Computed values

α-cristobalite SiO2(101) with 4.9 single silanols per nm², etch step (*O)SiF3 + CF4(g) → *OCF3 + SiF4(g) (CF4 breaking the last Si-O back bond; once the site has reacted with 2 HF), 1.63 nm² cell
functional: HSE06-D3(BJ)//r2SCAN+rVV10
theoretical gap of the thin slab with its surface states (before the step): 7.73 eV
highest occupied level of the slab (before the step, relative to vacuum): -9.20 eV
lowest unoccupied level of the slab (before the step, relative to vacuum): -1.47 eV
theoretical gap of the thin slab with its surface states (at the transition state): 3.37 eV
theoretical gap of the thin slab with its surface states (after the step, with any gaseous product gone): 7.70 eV
highest occupied level of the slab (after the step, with any gaseous product gone, relative to vacuum): -9.03 eV

hydrogen-terminated Si(111) surface, reaction Si3H8(g) + H* → Si2H5* + SiH4(g) (exchange with a surface group; the molecule's Si atom gives one of its own H atoms to the leaving group, and takes the surface's) at a surface Si atom, in-plane supercell area of 1.15 nm²
functional: HSE06-D3(BJ)//r2SCAN+rVV10
remark: its k-points omit Γ, so the gap may be too wide; the saddle covers only part of the step
theoretical gap of the thin slab with its surface states (at the transition state): 1.68 eV